Computed values

DFT (r2SCAN) gives the F-43m GaAs host with carbon incorporated at 3.7% of the arsenic lattice positions (8.1×10²⁰ cm⁻³) (neutral dopants arranged periodically, fixed undoped r2SCAN cell, without spin-orbit interaction) (remark: not checked against measurements) a distance of the Fermi level below the top of the valence band when as many holes are added to the undoped host's rigid bands of 0.251 eV and a Fermi-level DOS of the undoped crystal in the rigid-band approximation (RBA) at the same hole density p of 5.1e+21 per eV per cm³.
TASK on r2SCAN+rVV10 geometries predicts that hexagonal 2H-WS$_{2}$ (P63/mmc) with W sites 3.12% occupied by Ta (5.7×10²⁰ dopants/cm³) (bulk layered material, ordered neutral dopants, lattice constants fixed at pristine r2SCAN+rVV10 values, SOC neglected) (remark: not checked against measurements) has a distance of the Fermi level below the top of the valence band when as many holes are added to the undoped host's rigid bands of 0.371 eV and a Fermi-level DOS of the undoped crystal in the rigid-band approximation (RBA) at the same hole density p of 2.5e+21 per eV per cm³.
LAK on r2SCAN geometries predicts that Si (Fd-3m) doped with 0.781 at.% substitutional Ga (3.9×10²⁰ cm⁻³) (neutral dopants arranged periodically, fixed undoped r2SCAN cell, without spin-orbit interaction) (remark: not checked against measurements) has a penetration of the Fermi level into the valence band of 0.157 eV and a CBM position above E$_{F}$ of 1.230 eV.
HSE06 on r2SCAN+rVV10 geometries gives hexagonal 2H-MoSe$_{2}$ (P63/mmc) with Mo sites 4.17% occupied by Ta (6.7×10²⁰ dopants/cm³) (bulk layered material, ordered neutral dopants, lattice constants fixed at pristine r2SCAN+rVV10 values, SOC neglected) (remark: not checked against measurements) a distance of the Fermi level below the top of the valence band when as many holes are added to the undoped host's rigid bands of 0.303 eV and a Fermi-level DOS of the undoped crystal in the rigid-band approximation (RBA) at the same hole density p of 5e+21 per eV per cm³.